r²SCAN gives the tantalum–oxygen complex (Ta$_\text{Hf}$–O$_\text{i}$) in hafnium zirconate (HfZrO$_4$) (Pc) (polar orthorhombic phase, Hf and Zr in alternate (001) planes, charge -1, atom: O with 1 Ta at 2.04 Å, 2 Zr at 2.10 to 2.12 Å and 5 O at 2.29 to 2.52 Å, part of the defect) a ground-state partial charge on oxygen from Bader analysis of -1.22 e.